First-principles data

Q: What does r2SCAN on r2SCAN+rVV10 geometries give for a surface Ir atom (bonded to 9 Ir, and to Cl of the adsorbate; level with the adsorbate-free surface's top heavy atom; one of 3 alike) beside reacted ClF3 (split into Cl (on Ir) and 3 × F (on Ir)) on pristine iridium (111) substrate (adsorbate coverage of 0.98 per nm²) (remark: other products may be lower)?
A: The Ir Bader charge (ground state) is 0.09 e and the Q_Bader of Ir (final state, incl. core-hole charge) is -0.07 e.